amorphous In-Ga oxide (In:Ga = 1:5), O atom (bonded to 1 In and 3 Ga; to 1 In and 2 Ga without the defect; 2.65 Å from the defect) at an O vacancy holding one H (charge -1; as H on metal; the missing O was bonded to 4 Ga; nearest metals Ga at 1.4 Å, Ga at 1.8 Å, Ga at 2.3 Å, Ga at 2.5 Å and Ga at 3.3 Å) by r²SCAN (remark: such values missed their lab check; a learned potential made the glass; it may ionize in a larger cell; metals trap two of the electrons, and in HSE06 such forms are almost never as stable as charge +1) → ¹⁷O QCC (C_Q) 3.15 MHz, quadrupole asymmetry parameter η 0.60
amorphous In-Ga-Zn-O (In:Ga:Zn = 1:4:1), O atom (bonded to 3 Ga; 3.74 Å from the defect) at interstitial H (charge -1; as a hydroxyl; nearest metals Ga at 2.5 Å, In at 2.7 Å, In at 2.8 Å, In at 3.2 Å and Ga at 3.2 Å) by r²SCAN (remark: such values missed their lab check; a learned potential made the glass; metals trap two of the electrons, and in HSE06 such forms are almost never as stable as charge +1) → ¹⁷O QCC (C_Q) 5.06 MHz, quadrupole asymmetry parameter η 0.50